Computed values

compound, case, functional, remark, ¹⁷O NMR quadrupolar coupling parameter C_Q [MHz]
amorphous InGaZnO4, "O atom (bonded to 2 In, 1 Ga and 1 Zn; 3.81 Å from the defect) at an O vacancy holding two H (charge +2; as one H on metal and a hydroxyl; the missing O was bonded to 1 In and 2 Ga; nearest metals Ga at 1.9 Å, Ga at 2.1 Å, In at 2.3 Å, Zn at 2.9 Å and Zn at 3.1 Å)", HSE06 on r2SCAN geometries, such values missed their lab check; a learned potential made the glass; includes a lasting rearrangement of the glass, 5.16